{"formula": "orthorhombic B4Mn3(100)", "sg": "Immm, orthorhombic", "case": "d_slab = 5.8 Å", "xc": "HSE03", "calculated bandgap energy [eV]": 0.0, "experiment": "bulk B4Mn3 (Immm): band gap = 0 eV (metallic, no gap)"}
{"formula": "rhombohedral NiRu5", "sg": "R32, rhombohedral", "xc": "DFT-HSE06", "calculated bandgap energy [eV]": 0.0}
{"formula": "trigonal In2Pd4Ti3(0001)", "sg": "P-3m1, trigonal", "case": "d_slab = 8.5 Å", "xc": "DFT (LDA)", "calculated bandgap energy [eV]": 0.0}
{"formula": "Cu5Pt6Sb", "case": "(001)-oriented film, ~12 Å thick, indexed on the ordered crystal's axes, outermost Cu replaced by Ag", "xc": "DFT-HSE06", "calculated bandgap energy [eV]": 0.0}